DFT results

Formula; Symmetry; Case; Theory; Remark; Result
HgCd3S4; P-43m; -; r2SCAN+rVV10 and r2SCAN; -; "frequency of the strongest IR mode 218 cm⁻¹; band strength A of the most intense IR absorption 2323 km/mol; total infrared absorption intensity 2452 km/mol; highest longitudinal-optic (LO) polar mode frequency 289 cm⁻¹"
AlMoB MAB phase; Cmcm, no. 63; n-type carriers; r2SCAN with spin–orbit coupling; The undoped crystal's own electrons and holes change the coefficient by 10 μV/K or more up to 10²¹ per cm³ at 300 K, up to 10²¹ at 600 K and up to 10²¹ at 900 K, and the second set's often at heavier doping and lower temperature too. Those values hang on the overlap, and on giving electrons and holes the same relaxation time. r2SCAN can close a real gap. HSE06 gives these bands no gap; "Seebeck coefficient (1e+18 cm⁻³ doping, 900 K) -15 uV/K; Seebeck coefficient (1e+19 cm⁻³ doping, 900 K) -15 uV/K; Seebeck coefficient (1e+20 cm⁻³ doping, 900 K) -16 uV/K; Seebeck coefficient (1e+21 cm⁻³ doping, 900 K) -20 uV/K"
Ta2Ca2O7; C2/m, no. 12; -; r2SCAN; -; SOC-corrected cohesive energy 6.82 eV per atom
SnNi2Sc2; P4/mbm, no. 127; -; r2SCAN; -; "rms vibrational amplitude of scandium along a single axis at T = 0 K 0.047 Å; rms vibrational amplitude of nickel along a single axis at T = 0 K 0.048 Å; rms vibrational amplitude of tin along a single axis at T = 0 K 0.037 Å"